Within r²SCAN+rVV10, a-Si0.48B0.29H0.23 (density 2.258 g/cm³) (remark: a learned potential made the glass) is found to have a P of 4.6 GPa.